Rb2NiMnCl6 (P4/mmm) was studied in r2SCAN+U+rVV10, where its pressure increase per kelvin at constant volume and 300 K from r2SCAN+U equals 2.84 MPa/K.

rhombohedral NiGe(BO3)2 (R-3, No. 148) was studied in r2SCAN+U, where its pressure increase per kelvin at constant volume and 300 K from r2SCAN+U equals 3.31 MPa/K.

Within r2SCAN+U, rhombohedral AlCr(BO3)2 (R-3, No. 148) is found to have a pressure increase per kelvin at constant volume and 300 K from r2SCAN+U of 3.13 MPa/K.

Within r2SCAN+U, cubic ZnCr2O4 (Fd-3m, No. 227) is found to have a pressure increase per kelvin at constant volume and 300 K from r2SCAN+U of 2.90 MPa/K.